DFT results

The reaction N2H4(g) → N2H3* + H* (dissociative adsorption; N2H3 goes to the In atom and H to the N atom) at two bonded surface atoms (bare In and bare N) on clean (101̄0) face of InN (1.61 nm² surface cell) was studied in rev-vdW-DF2//r²SCAN+rVV10 (remark: not checked against measurements), where its adsorption energy prior to reaction, negative for binding equals -1.74 eV and its E(product) − E(separated reactants) equals -2.54 eV.
Within rev-vdW-DF2//r²SCAN+rVV10, the etch step (*Si)3SiCl + H(g) → (*Si)2SiHCl + *Si• (H• breaking the Si-Si back bond) on Si(111) with one Cl bonded to every outermost Si atom (1.15 nm² surface cell) (remark: not checked against measurements) is found to have a pre-reaction adsorption energy, negative for a bound state of -0.06 eV and an energy of the product relative to the separated reactants of -0.70 eV.
Within rev-vdW-DF2//r²SCAN+rVV10, the reaction O-SiH3* + tBuOH → O-SiH2(OtBu)* + H2 (co-reactant's ligand exchange; following O-H* + SiH3(NiPr2) → O-SiH3* + HNiPr2; the grafted Si is bonded to one O of the surface) on α-cristobalite SiO₂(101) with a single-silanol density of 4.9 nm⁻² (1.63 nm² supercell) (remark: not checked against measurements) is found to have an adsorption energy prior to reaction (negative values indicate binding) of -0.92 eV, a ΔE_rxn (separated reactants → separated products) of -1.33 eV, an energy of the adsorbed products relative to the separated reactants, prior to desorption of -1.38 eV and a gaseous product desorption energy of 0.05 eV.
Within r²SCAN+rVV10, the reaction N-SiHCl2* + NH2 → N-SiHCl(NH2)* + Cl (ligand's substitution by a radical; following N-H* + SiHCl3 → N-SiHCl2* + HCl; the grafted Si is bonded to one NH of the surface) on (0001) surface of β-Si₃N₄ covered by 6.0 NH₂ and 6.0 NH per nm² (1.50 nm² surface cell) (remark: not checked against measurements; an electron probably moves on adsorption; the surface has already gained unpaired spins) is found to have an adsorption energy prior to reaction, negative for binding of -1.02 eV.
Within RPBE//r²SCAN+rVV10, the reaction Ru(dmbd)(CO)3 → Ru(dmbd)(CO)2* + CO* (dissociative adsorption; dmbd = 2,3-dimethylbutadiene) on bare Al(111) (1.10 nm² cell) (remark: not checked against measurements; a bond of the adsorbed molecule has already changed) is found to have an adsorption energy prior to reaction, negative for binding of 0.82 eV.
Within r²SCAN+rVV10, the reaction NH2N(CH3)2(g) → NH2* + N(CH3)2* (dissociative adsorption; NH2 goes to the N rest atom and N(CH3)2 to the Al adatom) at an adatom and the nearest rest atom (bare Al and bare N) on clean AlN(0001̄) with a 2×2 Al-adatom reconstruction (1.00 nm² surface cell) (remark: not checked against measurements) is found to have an adsorption energy prior to reaction, negative for binding of -2.50 eV.
Within ωB97M-V//r²SCAN+rVV10, the reaction O-H* + Si2Cl6 → O-Si(SiCl3)Cl2* + HCl (first ligand exchange; SiCl3 = trichlorosilyl) on Si₀.₅Ge₀.₅(100) surface with every dimer capped by OH at Si and H at Ge, on alternating sides of the row (1.22 nm² surface cell) (remark: not checked against measurements; one random arrangement of the alloy) is found to have an adsorption energy prior to reaction, negative for binding of -0.70 eV, a ΔE_rxn from the separated reactants to the separated products of -0.72 eV, an energy of the separated products relative to the separated reactants, at the best site found of -0.81 eV, a ΔE_rxn from the separated reactants to the adsorbed products, prior to desorption of -1.02 eV and a product desorption energy of 0.29 eV.
Within RPBE//r²SCAN+rVV10, the etch step (*Si)3CH + I(g) → (*Si)3C• + HI(g) (I• taking H) on 4H-SiC(0001̄) surface terminated by one H on every topmost C atom (0.98 nm² surface cell) (remark: not checked against measurements; on the hexagonally stacked one of this polytype's two terraces; the gas has taken charge in one state, which semilocal DFT tends to put too low; without the halogen atom's spin-orbit coupling) is found to have a pre-reaction adsorption energy, negative for a bound state of -0.50 eV.
Within RPBE//r²SCAN+rVV10, the reaction Ga(CH3)3(g) + H* → Ga(CH3)2* + CH4(g) (exchange with a surface group; the two bonds swap partners) at a surface Sn atom next to Ge on Ge(001) surface with a 2×1 surface unit cell and H termination (2.56 nm² surface cell) (remark: not checked against measurements) is found to have an adsorption energy prior to reaction, negative for binding of 0.34 eV, a ΔE_rxn from the separated reactants to the separated products of -0.91 eV, a ΔE_rxn from the separated reactants to the adsorbed products, prior to desorption of -0.86 eV and a product desorption energy of -0.06 eV.
The reaction NH3(g) + CH3* → NH2* + CH4(g) (exchange with a surface group; the molecule's H atom bonds to the surface group's C atom, and the rest of the molecule stays on the surface) at a surface Ga atom on otherwise clean GaN(101̄0) slab with a single In atom in the nearest like top site that has no bond to the site (H adsorbed on a neighbouring N atom, 1.32 nm² slab cell) was studied in HSE06-D3(BJ)//r²SCAN+rVV10 (remark: not checked against measurements), where its adsorption energy prior to reaction, negative for binding equals -1.64 eV, its ΔE_rxn from the separated reactants to the separated products equals -0.86 eV, its ΔE_rxn from the separated reactants to the adsorbed products, prior to desorption equals -1.15 eV and its product desorption energy equals 0.29 eV.
Within ωB97M-V//r²SCAN+rVV10, the ligand transfer F* + AlH(CH3)2 → H* + AlF(CH3)2, which hands H to a top Zr atom (originally bonded to 5 F and 3 O) on m-ZrO₂(1̄11) fluorinated to 18.0 F per nm² (1.33 nm² surface cell) (remark: not checked against measurements; the starting site has a lower form; the surface is metastable, as it has a lower form) is found to have a pre-reaction adsorption energy, negative for a bound state of -1.70 eV, a ΔE_rxn (separated reactants → adsorbed products, before desorption) of -1.12 eV and a ΔE_rxn (separated reactants → separated products, lowest-energy surface configuration found) of -0.01 eV.
Within RPBE//r²SCAN+rVV10, the reaction O-H* + VO(OiPr)3 → O-VO(OiPr)2* + iPrOH (first ligand exchange) on hydroxylated monoclinic HfO2(-111), with 2.3 terminal OH and 2.3 bridging OH per nm² (1.31 nm² cell) (remark: not checked against measurements) is found to have an adsorption energy prior to reaction, negative for binding of 0.66 eV, a ΔE_rxn from the separated reactants to the separated products of -0.41 eV and a ΔE_rxn from the separated reactants to the adsorbed products, prior to desorption of 0.99 eV.
The reaction AsH3(g) + CH3* → AsH2* + CH4(g) (exchange with a surface group; the molecule's H atom bonds to the surface group's C atom, and the rest of the molecule stays on the surface) at a surface In atom on otherwise bare InAs(110) (H adsorbed on a neighbouring As atom, 1.57 nm² slab cell) was studied in RPBE//r²SCAN+rVV10 (remark: not checked against measurements), where its adsorption energy prior to reaction, negative for binding equals -0.03 eV, its ΔE_rxn from the separated reactants to the separated products equals -1.04 eV, its ΔE_rxn from the separated reactants to the adsorbed products, prior to desorption equals -0.89 eV and its product desorption energy equals -0.15 eV.
The reaction C2H4(g) → C2H4* (addition to dangling bonds; one C atom bonds to each site) at the two atoms of one dimer (bare Ge and bare Ge) on otherwise Cl-covered Ge(001)-2×1 (2.56 nm² cell) was studied in rev-vdW-DF2//r²SCAN+rVV10 (remark: not checked against measurements), where its adsorption energy prior to reaction, negative for binding equals -0.96 eV and its E(product) − E(separated reactants) equals -1.32 eV.
Within HSE06-D3(BJ)//r²SCAN+rVV10, the reaction Ga(CH3)3(g) → Ga(CH3)2* + CH3* (dissociative adsorption; Ga(CH3)2 goes to the Sb atom and CH3 to the Ga atom) at two bonded surface atoms (bare Ga and bare Sb) on clean (110) face of GaSb (1.58 nm² surface cell) (remark: not checked against measurements) is found to have an adsorption energy prior to reaction, negative for binding of -1.06 eV and an E(product) − E(separated reactants) of -1.50 eV.
Within RPBE//r²SCAN+rVV10, the reaction OH* + HCOOH → O2CH* + H2O (surface group's replacement) on hydroxylated rutile SnO₂(110) with 4.7 terminal and 4.7 bridging OH groups per nm² (1.29 nm² surface cell) (remark: not checked against measurements; sensitive to the slab's thickness) is found to have an adsorption energy prior to reaction, negative for binding of -0.18 eV, a ΔE_rxn from the separated reactants to the separated products of 0.26 eV, an energy of the separated products relative to the separated reactants, at the best site found of 0.09 eV, a ΔE_rxn from the separated reactants to the adsorbed products, prior to desorption of -0.17 eV and a product desorption energy of 0.43 eV.